First-principles data

Task: estimate the r²SCAN+rVV10 result for Va_Al⁰ in AlIn₃Pd₄ in R3 (simulation box of 32 atoms).
Answer: density of states within about 0.4 eV of the Fermi level 0.362 states/eV per atom

Task: estimate the AM05 result for CNb₂S MAX phase in P6₃/mmc.
Answer: density of states within about 0.2 eV of the Fermi level 0.446 states/eV per atom

Q: What does GGA-PBEsol give for Br_O in zircon-type GdO₄V (1 in every 24 substituted)?
A: The calculated widest gap near the Fermi level is 2.558 eV and the calculated gap between filled and empty levels is 0.121 eV.

Q: What does CAM-B3LYP give for a neutral Te vacancy (next to 1 Hg, 1 Pb and 2 Zn) in PbHgZn2Te4 in Pmm2 (32-atom cell)?
A: The calculated widest gap near the Fermi level is 3.831 eV and the calculated gap between filled and empty levels is 3.831 eV.

Task: estimate the rMS-RPBEl result for the (010) surface of BaCaSi in Pnma (12.5 Å film).
Answer: ionization potential 2.57 eV

Task: estimate the GGA-PBEsol result for GeIn₄S₁₀Si in P1.
Answer: mean electron effective mass 0.28 electron masses

Task: estimate the r²SCAN result for the (11-20) surface of Cd3Zn2Se2Te3 in R3m (4.4 Å film).
Answer: ionization potential 5.76 eV

Q: What does OFR2 give for a (101)-oriented Ag₄LaMg₅ surface in P4/mmm (film thickness 9.7 Å)?
A: The density of states within about 0.2 eV of the Fermi level is 0.555 states/eV per atom.